| Formula | Symmetry | System | Theory | Remark | Binding energy (positive if they attract) (Fermi level at the host's own trapped hole's level) [eV] |
|---|---|---|---|---|---|
| monoclinic HfO2 | P2_1/c, No. 14 | tin at the hafnium position next to aluminum at the hafnium position | HSE | the host may rearrange around Al_Hf–Sn_Hf(+1); the host may rearrange around Al_Hf(+1) | 0.10 |